Simulation summary

Within transition-state theory on RPBE//r²SCAN+rVV10, the reaction OH* + N2H4 → NHNH2* + H2O (surface group's replacement) on monoclinic HfO2(-111) hydroxylated to 2.3 terminal OH/nm² and 2.3 bridging OH/nm² (periodic cell with a 1.31 nm² cross section) (remark: not checked against measurements; the barrier may be largely the molecule's release from another site) is found to have a log_10 k(100 °C) for barrier crossing by the adsorbed reactant (k in s⁻¹) of -0.7, a log_10 k(200 °C) for barrier crossing by the adsorbed reactant (k in s⁻¹) of 2.1, a log_10 k(300 °C) for barrier crossing by the adsorbed reactant (k in s⁻¹) of 3.9 and a log_10 k(400 °C) for barrier crossing by the adsorbed reactant (k in s⁻¹) of 5.1.
Within PBEsol, (Zn, Si) co-doped layered hexagonal Al0.67Sc0.33N with 8.33% Zn and 8.33% Si on the cation sites, layers held flat (zero stress, one Al24Sc16Si4Zn4N48 special quasirandom structure (SQS)) (remark: not checked against measurements) is found to have an a-axis lattice parameter of 3.433 angstrom and a lattice parameter c of 4.287 angstrom.
Within RPBE, Ga2O3 in C2/m (β-gallia-type structure, axes b < c < a, β = 104°, in compression along [001], other stresses relaxed) (remark: not checked against measurements; in r2SCAN an instability sets in before the peak; the crystal gives way abruptly) is found to have an ideal strength in compression (first peak of true stress vs. strain) of 74.2 GPa and a nominal compressive strain at the stress maximum of 24 %.
Within PBEsol at r²SCAN's lattice, C on N's site next to S on N's site in wurtzite AlN in P63mc (charge 0, Cs symmetry, atom: the defect's C, with 4 Al as neighbours) is found to have a largest wavenumber from the one-atom partial Hessian (rest of the lattice frozen) of 767 1/cm.
a single W adatom on Rh(111) under 1.5% of biaxial compression was studied in RPBE (remark: not checked against measurements), where its minimum activation energy for surface diffusion by hopping equals 0.416 eV.
Within DD-r²SCAN, a V_Ti center in tetragonal strontium titanate in I4/mcm (spin magnetic moments of 1 and 0 μB in charge states -1 and -2, respectively, metastable in charge state -1) (remark: one charge is never the lowest (negative U); depends on the cell's size; may include a distortion of the host itself; such values missed their lab check) is found to have a classical (Franck-Condon) emission energy for radiative electron capture at charge -1 of 1.30 eV and a vertical optical ionization energy, hole to the valence band, initial charge state -1 of 2.45 eV.
Within r²SCAN+rVV10, the reaction O-H* + Mg(EtCp)2 → O-Mg(EtCp)* + EtCpH (first ligand exchange) on OH-terminated α-cristobalite SiO2(101) with 4.9 OH nm⁻² as single silanols (periodic cell with a 1.63 nm² cross section) is found to have a pre-reaction HOMO level of the slab relative to E_vac of -8.31 eV, a pre-reaction slab LUMO (vs. vacuum) of -1.60 eV, an energy of the slab's highest occupied state with respect to vacuum after reaction and desorption of any gaseous byproduct of -5.99 eV and a slab LUMO energy relative to vacuum after the reaction step (any gaseous product removed) of -1.43 eV.
Within PW6B95-D3(BJ)//ωB97X-D3(BJ), the product complex of the gas-phase ligand exchange WH(O)2Cl + SiH4 → WH2(O)2 + SiH3Cl (singlet) (remark: not checked against measurements) is found to have an enthalpy change from the free reactants at 298 K of 33.1 kJ mol⁻¹.
The (N_O–N_O) defect complex in cubic indium oxide (charge +2, spin 1, about C2 symmetry, nucleus: In with 6 O at 2.12 to 2.23 Å, 4.83 Å from the atom with the most spin, mean of 2 alike) was studied in DD-PBE0 on HSE06 geometries (remark: the isotropic part lacks core polarization), where its isotropic part of the ¹¹⁵In hyperfine interaction equals 5.82 MHz and its ¹¹⁵In anisotropic HF coupling A_aniso (A∥ = A_iso + 2A_aniso) equals 0.53 MHz.
Within r²SCAN+rVV10//rev-vdW-DF2, the reaction Pt(CH3)2(CO)2* → Pt(CH3)2(CO)* + CO* on Si-terminated PtSi(011) (axes b < a < c) precovered with 5.7 I per nm² (simulation cell of 1.58 nm² in the surface plane) (remark: the same calculation in rev-vdW-DF2 missed its lab check on clean surfaces' barriers; the barrier may be too high, as the path starts above the reactants' lowest state; no saddle was found on the path) is found to have a maximum energy along the proposed reaction path, relative to the gas-phase reactant of 0.46 eV.
Within r2SCAN, cobalt aluminide (CoAl) in Pm-3m (strained along the (111) plane normal, no lateral cell relaxation) (remark: run without spin, though a magnetic state lies lower at the highest stress) is found to have a volume change at 18% tensile strain of 18.0 %, a volume change at 21% tensile strain of 21.0 %, a volume change at 24% tensile strain of 24.0 %, a volume change at 27% tensile strain of 27.0 %, a volume change at 30% tensile strain of 30.0 % and a volume change at 33% tensile strain of 33.0 %.
Within r2SCAN, a Ga atom (bonded to 4 O at 1.81 to 1.86 Å) in a-InGaZnO (In:Ga:Zn = 2:3:1) (no defects, quench #6) (remark: such values missed their lab check; a learned potential made the glass) is found to have a ⁷¹Ga quadrupolar coupling constant C_Q of -11.1 MHz and an EFG asymmetry parameter η of 0.22.
Within ωB97X-D3(BJ), the RuOF4 + HBr → RuOBrF3 + HF TS (protolysis, gas phase) (singlet reaction channel) is found to have an abs(ν_imag) of 608 1/cm and a sum of Hirshfeld charges on the atoms of the first reactant of -0.16 e.
Within transition-state theory on r²SCAN+rVV10 with PBEsol's prefactor, a single Ag adatom on Pt(111) under 1.5% of biaxial tension (remark: not checked against measurements; the slab's magnetism may be an artefact) is found to have a hopping rate per path in the easiest direction at 25 °C of 8.4e+09 s⁻¹, a hopping rate per path in the easiest direction at 100 °C of 2.4e+10 s⁻¹ and a hopping rate per path in the easiest direction at 250 °C of 8.1e+10 s⁻¹.
Within HSE06 on r²SCAN+rVV10 geometries, a free-standing (010) film of 6 cation layers cut from monoclinic (P21/c) ZrO2 (with 1 × (3 O replaced by 2 N) on each face per 27 Å² cell) (remark: this method missed its lab check; the k-mesh can miss a band edge) is found to have an IP (bulk VBM, average of both sides) of 6.70 eV.
Within rev-vdW-DF2, an ordered monolayer of the thiol C11H24OS (R-SH → RS* + H*, R = 11-hydroxyundecyl, H* on a surface anion) on uncoated wurtzite-phase ZnO (10-10) (molecules packed at 2.98 per nm², 1 to a cell) (remark: this kind of calculation missed its lab check; such changes were mostly too negative) is found to have a vacuum level shift ΔE_vac on coating, excluding band bending of -1.73 eV.
Within LAK on r²SCAN geometries, an O atom (bonded to 4 In; 2.90 Å from the defect) at an O vacancy (charge +2; the missing O was bonded to 3 In; nearest metals In at 1.8 Å, In at 2.1 Å, In at 2.5 Å, In at 3.3 Å and Ga at 3.3 Å) in amorphous In-Ga-O with In:Ga = 2:1 (remark: such values missed their lab check; a learned potential made the glass; includes a lasting rearrangement of the glass; the sign means little, as η is near 1) is found to have a ¹⁷O quadrupole coupling C_Q (eQV_zz/h) of 1.40 MHz.
Within HSE06, Er on Ge's site in rutile GeO2 in P42/mnm (with the pure elements as reservoirs) (remark: the guest's 4f shell is frozen; not checked against measurements) is found to have a formation energy for E_F in the middle of the band gap of -1.83 eV, a preferred defect charge q with the electron chemical potential at mid-gap of -1 e, a ΔE_f(q = 0) with the Fermi energy at the VBM of -0.26 eV and a ΔE_f(q = -1) with the Fermi energy at the VBM of 0.06 eV.
the reaction Si3H8* → SiH3SiHSiH3* + H* on Si-terminated IrSi(011) (axes b < a < c) precovered with 4.4 PF3 per nm² (simulation cell of 1.57 nm² in the surface plane) was studied in rev-vdW-DF2, where its breaking Si-H bond distance at the TS equals 1.90 angstrom, its magnitude of the TS imaginary frequency with the slab atoms held fixed equals 155 1/cm, its net Bader charge on the adsorbate in the activated complex equals -0.20 e and its zero-point energy correction to the forward activation energy equals 0.02 eV.
Within HSE06 on r²SCAN geometries, a Ga atom (bonded to 4 O at 1.83 to 1.87 Å) (the lower in coupling of 2 such) in amorphous In-Ga-O with In:Ga = 1:2 (no defects, quench #6) (remark: such values missed their lab check; a learned potential made the glass) is found to have a ⁷¹Ga quadrupolar coupling constant C_Q of -13.6 MHz.
HCHO(a) → CH2(a) + O(a) on the Mo(110) surface with a preadsorbed fluorine density of 10.7 atoms/nm² (simulation cell of 1.12 nm² in the surface plane) was studied in optB88-vdW//rev-vdW-DF2 (remark: the same calculation in rev-vdW-DF2 missed its lab check on clean surfaces' barriers; the layer has a lower arrangement that the search missed; the layer rearranges into a higher form than its reference, and a lower one may exist; any barrier to entering the layer is left out), where its TS energy vs. gas-phase reactant equals -1.56 eV.
Within r²SCAN-D4/SMD//B3LYP-D4, the aqueous Si-O bond scission in Si(NH2)3-OSiH3, a silicon oxynitride cluster, by HF in the presence of HCl (explicit solvation by 3 extra waters, 1 molar etchant in preassociated form, associative channel) (remark: this method missed its lab check; the change with temperature is unreliable; probably overstates the barrier, as another protonated group would leave first) is found to have a log10 k (Eyring, per bond, k in s⁻¹, 80 °C, 1 M preassociated etchant) of -1.8.
Within LAK on r²SCAN geometries, an O atom (bonded to 1 Ga and 3 Zn; to 1 Ga and 2 Zn without the defect; 3.51 Å from the defect) at interstitial H (charge -1; as a hydroxyl; nearest metals Zn at 2.4 Å, Zn at 2.5 Å, Zn at 2.6 Å, Zn at 2.6 Å and Ga at 3.2 Å) in amorphous Ga-Zn-O with Ga:Zn = 1:2 (remark: such values missed their lab check; a learned potential made the glass; metals trap two of the electrons, and in HSE06 such forms are almost never as stable as charge +1; includes a lasting rearrangement of the glass) is found to have a ¹⁷O quadrupole coupling C_Q (eQV_zz/h) of -2.29 MHz.
The band of the C-O stretch of CO bonded to Ru (mixed with the C-O stretch of CO bonded to W; one mode per cell) at the reacting site after the step W(CO)6 → W(CO)5* + CO* on bare Ru(0001) (1.0 nm² cell) was studied in rev-vdW-DF2 (remark: not checked against measurements; the product may have lower forms), where its surface-normal component of the infrared intensity per cell equals 12 km/mol.
Within PBE0-D3(BJ)//ωB97X-D3(BJ), the gas-phase dissociative electron attachment e⁻ + Hf(allyl)(NMe2)3 → Hf(allyl)(NMe2)2 + NMe2⁻ (remark: not checked against measurements) is found to have a thermochemical onset at 0 K of 2.94 eV.
Within r²SCAN+rVV10 on rev-vdW-DF2 geometries, an ordered monolayer of C6H6O (R-OH → RO* + H*, R = phenyl, H* on a surface anion) on bare GaN(10-10) surface (molecules packed at 3.04 per nm², 1 to a cell) (remark: this kind of calculation missed its lab check; such changes were mostly too negative) is found to have a vacuum level shift ΔE_vac on coating, excluding band bending of -0.85 eV.
An O atom (bonded to 1 Ga and 2 Zn; 3.31 Å from the defect) at an O vacancy (charge +2; the missing O was bonded to 1 Ga and 3 Zn; nearest metals Zn at 2.0 Å, Zn at 2.0 Å, Ga at 2.2 Å, Zn at 2.8 Å and Ga at 3.0 Å) in a-InGaZnO (In:Ga:Zn = 1:3:6) was studied in r2SCAN (remark: such values missed their lab check; a learned potential made the glass; includes a lasting rearrangement of the glass; the sign means little, as η is near 1), where its ¹⁷O quadrupole coupling C_Q (eQV_zz/h) equals -4.55 MHz and its EFG asymmetry parameter η equals 1.
Within HISS, C on O's site near the interface of amorphous HfO2 on amorphous InGaZnO4 (1.0 Å into the amorphous InGaZnO4 from interface 2) (remark: one site in one model; a metastable level in HSE06; the glass itself may hold the carrier; includes a wider rearrangement of the stack; the same calculation in HSE06 missed its lab check) is found to have a thermodynamic charge-state transition energy (+5/+4) measured from the valence band top of amorphous InGaZnO4 of 2.85 eV, a thermodynamic charge-state transition energy (+3/+2) measured from the valence band top of amorphous InGaZnO4 of 3.41 eV and a thermodynamic charge-state transition energy (+2/+1) measured from the valence band top of amorphous InGaZnO4 of 3.49 eV.
Within RPBE//rev-vdW-DF2, Me-amd loss from adsorbed Al(Me-amd)(C2H5)2 on Al-terminated NiAl(100), giving adsorbed Al(C2H5)2 and adsorbed Me-amd (Me-amd: N,N'-dimethylacetamidinate) (remark: this method puts whole depositions too far uphill; a bond is so stretched that an adsorbate may be little more than its pieces) is found to have a surface reaction energy ΔE, each adsorbate in its own cell of -0.30 eV.
The (Ca_Al–V_O) defect complex in α-alumina (charge +2, spin 1/2, about C1 symmetry, nucleus: O with 4 Al at 1.86 to 2.00 Å, 2.61 Å from the atom with the most spin) was studied in HSE06, where its ¹⁷O isotropic hyperfine coupling constant equals -2.19 MHz, its anisotropic ¹⁷O hyperfine coupling constant b (A∥ = a + 2b) equals -5.13 MHz, its ¹⁷O C_Q equals 2.36 MHz, its EFG asymmetry parameter η equals 0.61, its Voronoi atomic spin population ρ equals 0.026 electrons and its s-projected spin magnetization within the atom's PAW sphere equals 0.001 electrons.
wurtzite ZnO alloyed with Ca at 25% of the cation sites (Zn36Ca12O48 SQS (one configuration), (0001) film strained biaxially by +2%, homogeneous +P to -P or reverse switching through the layered hexagonal structure) was studied in LDA (remark: the same calculation in r2SCAN+rVV10 missed its lab check; real films switch at far lower fields), where its intrinsic switching field from the maximum slope of the energy path, forward equals 15.1 MV/cm and its E_c (intrinsic, max. path slope, backward) equals 14.6 MV/cm.
Within harmonic transition-state theory on optB88-vdW//rev-vdW-DF2, the reaction Al(C2H5)Cl* → Al(C2H5)* + Cl* on Al-terminated Ni2Al3(10-11) (remark: the same calculation in rev-vdW-DF2 missed its lab check on barriers) is found to have a log10 k_f(200 °C) in s⁻¹ of 12.0, a log10 k_f(300 °C) in s⁻¹ of 12.0, a log10 k_f(400 °C) in s⁻¹ of 12.1 and a log₁₀(k_−1/s⁻¹), reverse step, per site with θ = 1 for each reacting adsorbate, T = 300 °C of 8.0.